Simulation summary

Formula & Symmetry & Method & Unit cell dimension a [Å] & Unit-cell parameter c [Å] & Mass density [g/cc] & Mean nearest-neighbor separation [Å] \\
\hline
O3TiV & R3c, #161 & PBE & 5.020 & 14.19 & 4.722 & 1.978 \\